| Formula | Case | Functional | Remark | log10 of the net rate per site in s⁻¹ at 150 °C, ignoring competing reactions | log10 of the net rate per site in s⁻¹ at 250 °C, ignoring competing reactions | log10 of the net rate per site in s⁻¹ at 350 °C, ignoring competing reactions | log10 of the net rate per site in s⁻¹ at 450 °C, ignoring competing reactions |
|---|---|---|---|---|---|---|---|
| aminated monoclinic HfO$_{2}$(001) with 3.8 × 10¹⁴ cm⁻² bridging NH$_{2}$ and 3.8 × 10¹⁴ cm⁻² bridging OH | reaction O-H* + HfCl4 → O-HfCl3* + HCl, at a gas pressure of 10 Pa, in a 1.06 nm² simulation cell | transition-state theory on optB88-vdW//r²SCAN+rVV10 | r2SCAN+rVV10 missed its lab check on sticking probabilities; the slab has a lower form | 0.8 | 3.0 | 4.0 | 4.0 |